DFT results

Compound & Symmetry & Case & Theory & Remark & Energy of substitution [eV] \\
\hline
YAuGe (yttrium gold germanide) & Cmc2$_1$, #36 & zirconium substituting for yttrium ($\mathrm{Zr_{Y}}$), 1 of 8 replaced & PET-OMat-S (machine-learned potential) & - & 1.3 \\
CaPd5 & P6/mmm & Au substituting for Pd (8-fold site), 1 in 30 & r2SCAN & - & -0.3 \\
B2 ruthenium aluminide & - & germanium substituting for aluminum ($\mathrm{Ge_{Al}}$), 1 of 16 replaced & PET-OMAD-S (machine-learned potential) & - & 0.2 \\
rock-salt lead selenide & Fm$\bar{3}$m, #225 & sulfur substituting for selenium ($\mathrm{S_{Se}}$), 1 of 16 replaced & r²SCAN+rVV10 & - & 0.0 \\
Hf2NbN3 & P-3m1 & Sb substituting for Nb, 1 in 4 & PBE & - & 5.8 \\
calcium digermanide (CaGe$_2$) & P$\bar{3}$m1, #164 & cadmium substituting for calcium ($\mathrm{Cd_{Ca}}$), 1 of 9 replaced & PBEsol & doubtful: it includes the strain energy of another functional's geometry & 2.1 \\
Pd$_3$P (palladium phosphide) & Pnma, #62 & tellurium substituting for phosphorus ($\mathrm{Te_{P}}$), 1 of 8 replaced & r²SCAN+D3(BJ)-ATM & - & 1.7 \\
α-silicon nitride & - & carbon substituting for nitrogen ($\mathrm{C_{N}}$) (site 2 of 4), 1 of 16 replaced & PBEsol+D3(BJ) & doubtful: it includes the strain energy of another functional's geometry & 3.9 \\
molybdenum mononitride (MoN) & P6$_3$/mmc, #194 & sulfur substituting for nitrogen ($\mathrm{S_{N}}$), 1 of 16 replaced & PBE & - & 1.9 \\
Au$_2$In$_3$Sn intermetallic & R3m, #160 & cadmium substituting for tin ($\mathrm{Cd_{Sn}}$), 1 of 4 replaced & PBEsol & - & 0.0 \\
iridium oxide (IrO$_2$) & P4$_2$/mnm, #136 & chromium substituting for iridium ($\mathrm{Cr_{Ir}}$), 1 of 8 replaced & PBEsol & doubtful & -3.3 \\
ordered AlP$_{0.25}$As$_{0.5}$Sb$_{0.25}$ & R3m, #160 & tellurium substituting for antimony ($\mathrm{Te_{Sb}}$), 1 of 4 replaced & PBEsol & - & 0.0 \\